Computed values

Calculations on Sc2Rh5P2 (P4/mmm) with vdW-DF3-opt1 yield a density of states N(E) averaged over approximately EF ± 0.4 eV of 0.528 states/eV per atom.

Calculations on a (110) film of Zr2MnRh (about 11 Å thick, with Fe for the outermost Mn) with EV93 yield a calculated E_gap of 0.00 eV.

With PBEsol, we obtain for a neutral Ga-on-Mn antisite in Ga2MnPd3 (P4/mmm, no. 123) (24-atom supercell) a density of states N(E) averaged over approximately EF ± 0.4 eV of 0.462 states/eV per atom, a spin polarisation of the electronic states near the Fermi level of -13.44 %, a total spin magnetic moment of the cell of 12.63 μB and a largest atomic spin magnetic moment of 3.958 μB.

With HISS, we obtain for the (0 1 0) ordered Ba0.2Sr0.8O surface (C2/m, no. 12) (3.7 Å thin film) a calculated E_gap of 3.50 eV.

Calculations on GaNiZn (P4_2/mmc, no. 131) with MACE-MPA-0 (machine-learned potential) yield an elastic constant C44 of 52.07 GPa and a Poisson's ratio (Voigt–Reuss–Hill average) of 0.296.

With r2SCAN, we obtain for a neutral Zr-on-Sn antisite (site 1 of 2) in S8Sn2TaZr (P2/m, no. 10) (24-atom supercell) a density of states N(E) averaged over approximately EF ± 0.4 eV of 0.274 states/eV per atom.

With r2SCAN, we obtain for BaMo2O6 (P-31m, no. 162) a mean atomic volume of 15.3 Å³/atom.

Calculations on a Ge dopant on an Al site in AlF6Na3 (P2_1/c, no. 14) (1 out of 4) with r²SCAN+rVV10 yield a total spin magnetic moment of the cell of 1 μB and a largest atomic spin magnetic moment of 0.303 μB.

With PBEsol, we obtain for CoMo15 (Pm-3m, no. 221) a cell parameter a of 6.223 angstrom.

With MACE-MPA-0 (machine-learned potential), we obtain for HfNbPt2Ge2 (Pmn21) a Hill-averaged shear modulus GH of 73.18 GPa, a polycrystalline Young's modulus (Hill) of 196.2 GPa, a frequency of the highest optical mode at Γ in the computed cell of 225.1 cm⁻¹, an energy relative to the composition-weighted average of HfPtGe and NbPtGe in their Pnma forms of 2.714 meV atom⁻¹, a Poisson's ratio (Voigt–Reuss–Hill average) of 0.340 and a polycrystalline longitudinal elastic wave velocity vl of 4.724 km/s.

With PBEsol, we obtain for KNbO9Rb2Ta2 (P3m1, no. 156) a conduction-band effective mass of 0.53 m0.

Calculations on the (010) surface of Cs2SrPb2Se4 (C2/m) (8.6 Å film) with HSE06 yield a calculated E_gap of 2.51 eV.

With HSE03, we obtain for the (0 1 0) NaO3 surface (Imm2, no. 44) (13.5 Å thin film) an electron work function of 5.73 eV.

Calculations on the neutral C vacancy (site 1 of 3) in C6NbTi5 (P-3m1, no. 164) (relative to the pure elements, supercell of 48 atoms) with r²SCAN+D3(BJ) (remark: doubtful: it includes the strain energy of another functional's geometry) yield an E_f of 1.38 eV.

With PBEsol, we obtain for FrO4Rb (C2/m, no. 12) an elastic Debye temperature θD of 153.3 K.

With HSE06, we obtain for a W dopant on a Ti site in MgPt6Ti (P4/mmm, no. 123) (1 out of 4) a ΔE_sub of 2.49 eV.

Calculations on the (1 0 0) GeRh2 surface (Pnma, no. 62) (10.8 Å thin film) with HISS yield a calculated E_gap of 0.00 eV.

With PBEsol, we obtain for an As dopant on a Te site (site 2 of 4) in HgTe6Zn5 (R3, no. 146) (1 out of 12) a cell parameter a of 7.409 angstrom, a c of 21.35 angstrom, an average distance from the impurity site to the 4 nearest atoms of 2.406 angstrom and a per-atom volume change ΔV/V0 of -2.399 %.

With rVV10, we obtain for Zr4PtCu (P4/mmm) a density of states N(E) averaged over approximately EF ± 0.4 eV of 0.730 states/eV per atom.

Calculations on Al4GaIn3N6P2 (Cm, no. 8) with PET-OMAD-S (machine-learned potential) yield a polycrystalline longitudinal elastic wave velocity vl of 6.763 km/s, a polycrystalline transverse sound velocity of 3.666 km/s and an elastic Debye temperature θD of 500.0 K.

Calculations on a Cd dopant on a Zn site in HfYZn2 (P4/mmm, no. 123) (1 out of 16) with PBEsol yield a ΔE_sub of 0.35 eV.

Calculations on AlAuS2 (C2/c, no. 15) with HSE12s yield a calculated direct band gap of 2.165 eV.

Measurements on bulk NbNi2Sn (Heusler, Fm-3m) find a band gap of 0 eV (a metal, no gap). Calculations on the (1 1 0) NbNi2Sn surface (Fm-3m, no. 225) (10.8 Å thin film) with HSE06 yield a calculated E_gap of 0.00 eV.

Calculations on the (11-20) NiO6Y2Zn surface (R-3, no. 148) (5.4 Å thin film) with LDA yield an E_vac − E_CBM of 6.01 eV.

With LDA, we obtain for I6InY (C2, no. 5) (remark: doubtful: it includes the strain energy of another functional's geometry) a formation energy from the elements of -1.36 eV atom⁻¹.

With vdW-DF3-opt2, we obtain for AgGa2Sc2 (P4/mbm, no. 127) a calculated E_gap of 0.00 eV.

Calculations on the (1 0 0) Au2Si2Yb surface (I4/mmm, no. 139) (4.3 Å thin film) with r2SCAN yield an electron work function of 4.28 eV.

Calculations on K2Li2S4Th (C2/m, no. 12) with GAM (remark: doubtful) yield a conduction-band effective mass of 3.87 m0.

Calculations on a Pb dopant on a Mo site in MoTaW6 (Cmmm, no. 65) (1 out of 4) with HSE06 yield a ΔE_sub of 3.56 eV.

With LDA, we obtain for a two-dimensional crystal of CoSSe (P3m1, no. 156) (number of layers: 1) (remark: doubtful) an electron work function of 5.40 eV.

With rev-vdW-DF2, we obtain for the neutral S vacancy (site 1 of 3) in HfPt2S3Se3 (P3m1, no. 156) (relative to the pure elements, supercell of 36 atoms) (remark: doubtful: it includes the strain energy of another functional's geometry) an E_f of 2.27 eV.

Calculations on an Ir dopant on a Sn site in Sb2SnTe4 (R-3m, no. 166) (1 out of 4) with HSE06 yield a calculated largest spacing between adjacent energy levels near the Fermi level of 0.387 eV and a calculated occupied-unoccupied gap of 0.000 eV.